## sphalerite (ZnS), B_i diffusion, path: the lowest for long-range travel, charge -1
r²SCAN results
remark: a rival form or path lies close; not checked against measurements
activation energy for migration under hydrostatic strain, volume change -1.5%: 0.678 eV
activation energy for migration under hydrostatic strain, volume change +1.5%: 0.697 eV
activation energy for migration in the most favorable orientation, (001) biaxial strain of -2%: 0.577 eV
activation energy for migration in the most favorable orientation, (001) biaxial strain of +2%: 0.597 eV
minimum hopping barrier among orientations at ε = -1% under uniaxial stress σ ∥ [110]: 0.643 eV
minimum hopping barrier among orientations at ε = +1% under uniaxial stress σ ∥ [110]: 0.632 eV